First-principles data

| Formula | Space group | Theory | Average electron effective mass [mₑ] |
|---|---|---|---|
| AgCaF<sub>5</sub> | P-1 | DFT (r2SCAN) | 12.00 |